compound, symmetry, system, method, remark, result
W, No. 229, "free-standing (100) nanofilm (thickness 1.11 nm), 7 monolayers", PBEsol on rescaled r2SCAN geometries, this method missed its lab check on elements' work functions; the relaxation wasn't fully converged, work function 4.19 eV
interstitial C at the metastable form of the coincidence interface of C54 TiSi2(001) with N-terminated wurtzite AlN(000-1), -, "one solute atom per 0.79 nm², matched at 4:9 surface cells, rotated by 0.1°, AlN strained by 2.5% and 1.9%, with a the shortest axis and c the longest", DFT-PBEsol, "the same calculation in r2SCAN missed its lab check; an idealized interface, with no sites tried inside the AlN; the clean interface may be only metastable; the fracture surfaces are metastable; the conductor would break within itself first", Rice-Wang change in the work of separation per solute atom (negative if embrittling) (solute on the TiSi2 fracture surface) -0.38 eV